{"formula": "amorphous InGaZnO4 (cooled at 3 K/ps)", "case": "In atom (bonded to 6 O; 3.60 Å from the defect) at interstitial H (charge +1; as a hydroxyl; nearest metals In at 2.5 Å, In at 2.7 Å, In at 2.7 Å, Zn at 2.7 Å and Ga at 2.7 Å)", "xc": "LAK on r²SCAN geometries", "remark": "such values missed their lab check, which had only other elements; a learned potential made the glass", "quadrupole coupling C_Q of ¹¹⁵In [MHz]": 180}